Calculated properties

Compound, Symmetry, Theory, Remark, Result
CaZnSn, P6_3mc, r²SCAN, without LO-TO splitting, top optical phonon 224 cm-1
Yb2O2(CN2), P-3m1, r²SCAN, -, mean phonon frequency (Yb) 139 cm-1; mean phonon frequency (C) 853 cm-1; mean phonon frequency (O) 451 cm-1; mean phonon frequency (N) 557 cm-1